Simulation summary

- vacant O site near the interface of SiO₂ on 4H-SiC (0001) and (000-1), 0.7 Å into the amorphous SiO2 from interface 2, the C face, (000-1), of 4H-SiC against SiO2, at a site bonded to 1 C + 1 Si: HSE06 hybrid DFT (remark: one site in one model; this method missed its lab check) A_iso(C-13) at the site of maximum spin density, q = +1 86.6 MHz